r2SCAN-L run on monoclinic Re2AlGaSi2 (P21/m, No. 11), 2 + 2 superlattice finished: volume = 13.6 Å³ per atom
r2SCAN+D3(BJ) run on CdI2-type vanadium(IV) telluride finished: formation energy = -0.42 eV per atom